Simulation summary

At the PET-MAD (a learned potential, unrelaxed) level, an amorphous Ni₀.₅₀Ge₀.₅₀ contact on Ge (sample 1) with C in place of the Ge atom at site 3 in the film (adjacent to 1 Ni and 3 Ge) shows a segregation energy ΔE_seg vs. bulk of 0.119 eV.

According to the mean of r2SCAN and BEEF-vdW, O₂ on an O-precovered, Ir(111)-supported Pt monolayer (3/8 ML O, remote from the pair) has an Ea for O₂ dissociation of 0.83 eV, a dissociative adsorption energy of O₂ of 0.54 eV and a Φ before O₂ adsorption of 6.23 eV.

At the PET-OMATPES (a learned potential) level, a Σ17(530) grain boundary in Co, second form, with S in hole 1 and B in hole 2 and B for its tight atom shows an energy of segregation per defect of -1.88 eV, a grain-boundary energy γGB of -1.03 J m-2 and a volume expansion per unit boundary area of 0.636 Å.

According to PET-MAD (a learned potential), O hopping along Si⁰-Si¹⁺-O at a Si(001)/SiO2 interface, model A (entry 16: Si-Si 2.34 Å, Si-O-Si 139°) with charge +1 has a defect formation energy relative to the atom in c-Si and an equally charged host of -0.376 eV and a final-state energy relative to the initial state of the hop of 4.49 eV.

According to HSE06+SOC, a-Ti₀.₅₀(Si,Ge)0.50/Si₀.₅Ge₀.₅ (contact sample 4, dopant: In on Ge, plane 4, site 3, NN: 1 Ge, 3 Si) has a segregation energy ΔE_seg vs. bulk of -0.425 eV and a ΔSBH for electrons of 0.528 eV.

At the LDA (SIESTA, on a learned potential's structure, single-ζ) level, a Σ27(115) Cu GB with S_Cu at the small-volume site shows a specific resistance of 0.769 fΩ m².

According to PET-MAD (a learned potential), oxygen on a monolayer of Al on Fe on Al(111) at -4.9% strain has an oxygen adsorption energy (θ = 1/4 ML) of -5.49 eV, an incremental adsorption energy of O from 1/4 to 1/2 ML coverage of -5.26 eV, a ΔE_ads(O, 1/2 → 1 ML) of -5.52 eV and an out-of-plane O vibration frequency at 1/4 monolayer of 427 cm-1.

According to PET-MAD (a learned potential), S hopping along Ge(for Si¹⁺)-O-Si⁴⁺ at a Si(110)/SiO2 interface, model C (across 10: Si-O-Si 135°) has a final-state energy relative to the initial state of the hop of 0.540 eV and a hopping barrier of 1.11 eV.

According to DFT-r2SCAN, a 2-fold supercell of the molybdenum Σ3(111) grain boundary containing interstitial carbon at position 3 has an energy of segregation per defect of -1.04 eV, a grain-boundary energy γGB of 1.58 J m-2, a volume expansion per unit boundary area of 0.464 Å and a specific resistance of 0.8845 fΩ m².

At the PET-MAD (a learned potential) level, oxygen on +8.3%-strained Os_ML/Au/Pt(111) shows an oxygen adsorption energy (θ = 1/4 ML) of -5.82 eV, an incremental adsorption energy of O from 1/4 to 1/2 ML coverage of -4.18 eV, a ΔE_ads(O, 1/2 → 1 ML) of -2.88 eV and an out-of-plane O vibration frequency at 1/4 monolayer of 351 cm-1.

According to DFT-HSE06, an atom of aluminum migrating along Si(0)–Si(II)–O at the model A (001) Si–SiO₂ interface (entry 54, 2.40 Å Si–Si bond, 148° Si–O–Si angle) has a formation energy referenced to the atom in crystalline Si of 2.77 eV and a final-state energy relative to the initial state of the hop of -1.62 eV.

According to OrbMol (a learned potential, on PBE0 structures), the insertion of SiHF into H3Si-SiH2OH has an energy of the insertion transition state relative to the free reactants of 7.14 kJ/mol, a reaction energy E_rxn of -168.70 kJ/mol and an attacker singlet/triplet gap of 179.26 kJ/mol.